Computed values

We ran harmonic transition-state theory on rev-vdW-DF2 on Zn(C2H5)(ads) → Zn(ads) + C2H5(ads) on Cu(111) (remark: this method missed its lab check on barriers) and found that its log10(k_1/s⁻¹), forward step, T = 200 °C is 2.2, its log10(k_1/s⁻¹), forward step, T = 300 °C is 3.9, its log10(k_1/s⁻¹), forward step, T = 400 °C is 5.1 and its log10(k_rev/s⁻¹) at 300 °C, per site at unit coverages is 9.1.
When an O atom (bonded to 1 In and 2 Zn; 3.44 Å from the defect) at an O vacancy (charge 0; the missing O was bonded to 2 In and 2 Zn; nearest metals In at 1.5 Å, Zn at 1.9 Å, In at 2.6 Å, Zn at 3.0 Å and Zn at 3.0 Å) in amorphous In-Zn-O with In:Zn = 1:2 is calculated with LAK on r2SCAN geometries (remark: such values missed their lab check; a learned potential made the glass), the ¹⁷O C_Q is 3.24 MHz.
When the reaction Hf(NMe2)2* + F* + HNMe2(g) → Hf(NMe2)3* + HF(g) at a top Hf atom (originally bonded to 6 F) on HfF4(100) (1.52 nm² cell) is calculated with rev-vdW-DF2//r2SCAN+rVV10 (remark: not checked against measurements; a state may be metastable), the ΔE_rxn for the ligand-uptake step is 2.05 eV.
We ran transition-state theory on ωB97M-V//r2SCAN+rVV10 on the etch step (*Ge)(*GeH)(*Si)SiH + H2O(g) → (*Ge)(*GeH)(*Si)Si(OH) + H2(g) (H2O replacing H) on Si0.5Ge0.5(100)-(2×1) slab with every dimer atom bonded to a single H (Si site, starting bonds (Å): H 1.49, Si 2.36, Ge 2.40, Ge 2.45, cell 1.22 nm²) (remark: r2SCAN+rVV10 missed its lab check on barriers; one random arrangement of the alloy) and found that its base-10 logarithm of the forward rate per unoccupied site in s⁻¹, from the gas at 1 Torr, 25 °C is -22.0, its base-10 logarithm of the forward rate per unoccupied site in s⁻¹, from the gas at 1 Torr, 250 °C is -11.4, its base-10 logarithm of the forward rate per unoccupied site in s⁻¹, from the gas at 1 Torr, 600 °C is -5.6, its common logarithm of the elementary-step rate constant in s⁻¹ at 25 °C, referenced to the adsorbed state is -16.3 and its common logarithm of the elementary-step rate constant in s⁻¹ at 250 °C, referenced to the adsorbed state is -4.3.
When polar orthorhombic (Pca21) ZrO2 with C on 3.12% of the cation sites (stress-free, one quasi-random Zr31CO64 cell, uniform polarization reversal with the polar and spacer layers swapping roles) is calculated with r2SCAN meta-GGA (remark: the same calculation in r2SCAN+rVV10 missed its lab check; real films switch at far lower fields), the E_c (intrinsic, max. path slope, forward) is 10.1 MV/cm and the E_c (intrinsic, max. path slope, backward) is 4.8 MV/cm.
We ran r2SCAN meta-GGA on an O atom (bonded to 2 In, 1 Ga and 1 Zn; 3.29 Å from the defect) at interstitial H (charge -1; as H on metal; nearest metals In at 1.8 Å, In at 1.9 Å, Ga at 3.1 Å, Ga at 3.2 Å and Zn at 3.4 Å) in amorphous InGaZnO4 (remark: such values missed their lab check; a learned potential made the glass; usually not the lowest form at this charge; includes a lasting rearrangement of the glass) and found that its ¹⁷O C_Q is 1.99 MHz and its EFG asymmetry parameter η is 0.70.
When gaseous Pd(allyl)(hfac) (hfac: hexafluoroacetylacetonato) is calculated with PBE0-D3(BJ), the dipole moment μ is 4.11 D, the HOMO energy, E_HOMO is -7.40 eV, the theoretical HOMO-LUMO energy gap is 5.05 eV, the zero-point correction is 364.8 kJ mol⁻¹, the absolute entropy at 298 K (standard state) is 549 J/(mol K) and the harmonic wavenumber of the strongest infrared band is 1195 1/cm.
When the gas-phase dissociative electron attachment e⁻ + SnH2(OMe)2 → SnH2(OMe) + OCH3⁻ is calculated with PBE0-D3(BJ)//ωB97X-D3(BJ) (remark: not checked against measurements), the 0 K thermochemical threshold energy is 1.75 eV.
We ran r2SCAN+rVV10 on a freestanding (101)-oriented tetragonal ZrO2 (P42/nmc) thin film with a thickness of 6 cation layers (indexed on a 3.6 × 3.6 × 5.2 Å cell, bare, doped with 1 Al for Zr and 1 interstitial H per 45 Å² cell, dopants in the second cation layer) (remark: not checked against measurements) and found that its average effective coordination number (ECN) of aluminum atoms is 4.6, its mean Al–ligand bond length is 1.852 Å, its mean Al Bader charge is 2.50 e, its shortest interatomic distance between Al and H is 2.16 Å and its average change in the vectors between bonded atoms far from any dopant is 0.03 Å.
We ran r2SCAN+rVV10 on single Cu atom on suspended single-layer 1H-MoTe2 with one V_Te in the top face (as-landed position, atom supplied from below) (remark: this method missed its lab check) and found that its height above the mid-plane of the sheet is -2.82 Å.
When a C atom (bonded to 3 F and C; one of 2 alike) of intact adsorbed hexafluoroacetylacetone (enol) on bare TiN(100) (coverage 0.86 per nm²) is calculated with RPBE ΔSCF on r2SCAN+rVV10 geometries (remark: not checked against measurements; at best metastable, as a reacted form is lower), the core-level C 1s binding-energy shift (relative to C bonded to 3 F and C in gaseous Hhfac, 1.34, 1.34, 1.34 and 1.52 Å from its heavy neighbours, after adding the adsorbate-free surface's work function) is -4.22 eV.
When an O atom (bonded to 3 In and 1 Zn; 3.22 Å from the defect) at interstitial H (charge -1; as a hydroxyl; nearest metals In at 2.7 Å, In at 2.8 Å, In at 2.9 Å, Ga at 2.9 Å and Ga at 2.9 Å) in amorphous indium gallium zinc oxide with an atomic ratio of In:Ga:Zn = 2:1:1 is calculated with r2SCAN meta-GGA (remark: such values missed their lab check; a learned potential made the glass; metals trap two of the electrons, and in HSE06 such forms are almost never as stable as charge +1; includes a lasting rearrangement of the glass), the ¹⁷O C_Q is 1.50 MHz and the EFG asymmetry parameter η is 0.87.